{"compound": "trigonal MoHfAs", "space_group": "P31m", "system": "Sn atom occupying an As lattice site (Sn_As) (9-fold site), site fraction 1/9", "method": "PET-MAD-S 1.6 (machine-learned potential)", "energy of substitution [eV]": 1.84}
{"compound": "D022 Al3Nb", "system": "Sn atom occupying an Al lattice site (Sn_Al) (site 1 of 2), site fraction 1/27", "method": "PBEsol", "energy of substitution [eV]": 1.18}
{"compound": "rhombohedral Nb5C4N", "space_group": "R-3m", "system": "O atom occupying a N lattice site (O_N), site fraction 1/4", "method": "PBEsol", "remark": "doubtful", "energy of substitution [eV]": -1.51}
{"compound": "orthorhombic Fe2Cu2Ba3O5Se2", "space_group": "Fmmm", "system": "Zn atom occupying a Cu lattice site (Zn_Cu), site fraction 1/4", "method": "PBEsol", "remark": "not the ground state; doubtful: it relaxed to a cell whose proportions differ from the given one's by over 8%", "energy of substitution [eV]": -0.37}